DFT results

We ran HSE06-D3(BJ)//r2SCAN+rVV10 on the reaction Zr* + PEt3(g) → Zr(PEt3)* at a top Zr atom (originally bonded to 6 F) on β-ZrF4 (100) surface (1.54 nm² cell) (remark: not checked against measurements) and found that its energy change on ligand uptake is -1.89 eV.
We ran HSE06-D3(BJ)//r2SCAN+rVV10 on the reaction Zn(OiPr)* + F* + iPrOH(g) → Zn(OiPr)2* + HF(g) at a top Zn atom (originally bonded to 5 F) on ZnF2 (110) (1.65 nm² cell) (remark: not checked against measurements; a state may be metastable) and found that its energy change on ligand uptake is 0.59 eV.